Calculated properties

Formula & Space group & Method & Remark & Total magnetic moment per atom [μB/atom] \\
\hline
monoclinic V2TaCrNb2C6 & No. 5 & r2SCAN & not the ground state; doubtful & 0.18 \\